{"formula": "ilmenite-type MnO3V", "sg": "P-1", "xc": "r2SCAN+rVV10", "mass density [g/cc]": 4.98, "E_compound − E_competing phases [meV/atom]": -5, "cohesive energy per atom [eV atom⁻¹]": 5.84}
{"formula": "rhombohedral Gd2Ni7", "sg": "R-3m", "xc": "r2SCAN", "mass density [g/cc]": 9.62, "E_compound − E_competing phases [meV/atom]": -5, "cohesive energy per atom [eV atom⁻¹]": 4.82, "Fermi-level density of states [per eV per atom]": 0.78}